Calculations on a cubic Rb2AgRhCl6(110) slab (space group Fm-3m) (14.0 Å film) with MS-B86bl yield a theoretical smallest direct gap of 0.791 eV.